K3NaZn2F9 (P-3m1) / r2SCAN / calculated energy gap for the semiconducting spin direction: 6.46 eV
Na2Mn2CrS6 (C2/m) / r2SCAN / calculated energy gap for the semiconducting spin direction: 1.52 eV
Cs2RbZnF6 (Fm-3m) / r2SCAN / calculated energy gap for the semiconducting spin direction: 7.12 eV
TiCoRhSn (F-43m) / r2SCAN / calculated energy gap for the semiconducting spin direction: 0.68 eV
Ba4Ta3VO12 (Im-3m) / r2SCAN+U / calculated energy gap for the semiconducting spin direction: 1.37 eV
Cs2RhBr6 (Fm-3m) / r2SCAN+rVV10 / calculated energy gap for the semiconducting spin direction: 1.45 eV
Tl2PbNp3O12 (R-3m) / r2SCAN / calculated energy gap for the semiconducting spin direction: 0.97 eV
Ba2YMnO6 (Fm-3m) / r2SCAN+U / calculated energy gap for the semiconducting spin direction: 3.18 eV